asymmetric 61.9° (1 -5 5)/(-7 -1 1) Σ17 CSL boundary in CoSi2 (CaF2 structure) decorated with O interstitials, site ranked 55 of 77 from the most stable by a learned potential, 0.99 solute atoms per nm²; r2SCAN + Landauer transport (remark: this method missed its lab check on pure metals' clean boundaries; may depend on the cell's size; without spin, though a magnetic state lies lower; may not be converged); RA_doped − RA_clean 0.39 fΩ m²; resistance–area product (RA) 3.36 fΩ m²; electron reflection coefficient R (mean), (1 -5 5) side incidence 72.9 %; electron reflection coefficient R (mean), (-7 -1 1) side incidence 72.6 %; areal Landauer conductance 0.2168 ×10¹⁵ S/m²
one Sb atom on free-standing monolayer 1H-MoS2 with one S vacancy in the upper face, where it lands from below; r2SCAN+rVV10; q_Bader(Sb) 0.50 e; Sb magnetic moment (Hirshfeld) 1.67 μ_B; total spin magnetic moment 1 μ_B; shortest Sb-S distance 2.47 Å
reaction Mo((CH3)3CN)2(N(CH3)2)2(g) + 3 H2(g) → Mo(s) + 4 HCN(g) + 8 CH4(g); ωB97M(2) with measured sublimation enthalpies (remark: the same calculation in ωB97M-V missed its lab check); enthalpy change of the reaction at 298 K 0.39 eV
chlorine substituting for oxygen in amorphous Ga2O3, at an O site originally bonded to Ga at 1.83 Å, Ga at 1.91 Å, Ga at 1.92 Å; HSE (remark: a learned potential made the glass; not checked against measurements; one site in one model; the ion has left its site, so it's more like an interstitial near a neutral vacancy); transition level (+1/-1) below Ec 0.00 eV
gas-phase dissociation TaCl2(OMe) → TaCl2 + OCH3; B2GP-PLYP-D3(BJ)//ωB97X-D3(BJ) (remark: not checked against measurements; a ground state's spin is unsure); bond dissociation energy (BDE) at 0 K 5.18 eV
reaction Mo(NH3)(Cp)* → Mo(NH3)* + (Cp)* on Mo/N-terminated β-Mo2N(001); rev-vdW-DF2 (remark: this method puts whole depositions too far uphill); ΔE_rxn (species adsorbed separately) 0.00 eV
BH2F on Rh(211); RPBE//rev-vdW-DF2 (remark: the same calculation in rev-vdW-DF2 missed its lab check; some starts fell apart, so it may be short-lived); adsorption energy, with more negative values meaning stronger binding -1.56 eV; formation energy w.r.t. BH3(g) + HF(g) + H2(g) -2.87 eV
N atom in an interstitial site at the Σ5 (210) symmetric tilt grain boundary with tilt axis [001] in fluorite NiSi2, most stable site, one solute atom per 1.30 nm²; r²SCAN; r_min(N–Si) measured from the solute 1.78 Å; r_min(N–Ni) measured from the solute 2.07 Å; Bader charge of the N solute -2.29 e; Voronoi atomic volume of segregated N 10.8 Å³
adsorbed Si(CH3)(OC(CF3)(CHC(CF3)(O))) species on the (0001) facet of Ru; optB88-vdW//rev-vdW-DF2 (remark: the same calculation in rev-vdW-DF2 missed its lab check); formation energy, gas references CH4, SiH4, H2O, HF and H2 5.90 eV
low-cristobalite SiO2(101) with 4.9 single silanol groups per square nanometre, reaction O-SiH2(NEt2)* + O → O-SiH(NEt2)* + OH (hydrogen abstraction by a radical; following O-H* + SiH2(NEt2)2 → O-SiH2(NEt2)* + HNEt2; the grafted Si is bonded to one O of the surface), 1.63 nm² cell; r2SCAN+rVV10 (remark: the saddle may be that of another motion); d(O–H) at the TS (bond formed) 2.37 Å; transition-state interatomic distance of the Si–H bond broken in the reaction 1.49 Å; lower bound on the magnitude of the imaginary frequency at the transition state 41 1/cm
a-Al2O3 (7.2 OH/nm²), reaction O-H* + Mo(NtBu)2(NMe2)2 → O-Mo(NtBu)2(NMe2)* + HNMe2 (Mo(NtBu)2(NMe2)2 = bis(tert-butylimido)bis(dimethylamido)molybdenum) at a full inhibitor layer of ethanol (bound by EtOH + OH* → C2H5O* + H2O; 5.4 per nm²), less one molecule per cell,, 1.11 nm² cell, gas at 10 Pa; transition-state theory on r2SCAN+rVV10 (remark: not checked against measurements; crowded by its periodic images; from a constrained structure, not a true saddle; one patch of a glass that a learned potential made; the slab has a lower form; the top may be a constrained point on the way into the layer; with estimated vibrations); log10 of the first-order pre-exponential factor for reaction of the adsorbed species in s⁻¹ at 250 °C 8.1; log k (base 10, k in s⁻¹) for the surface reaction from the adsorbed state at 250 °C -13.8
gas-phase protolysis MoO2Br2 + (CH3)2NNH2 → MoO2(CH3N(CH3)NH)Br + HBr; ωB97X-D3(BJ); ΔS_rxn at 298 K and 1 bar -32.4 J/(mol K); ΔZPE of reaction -11.4 kJ/mol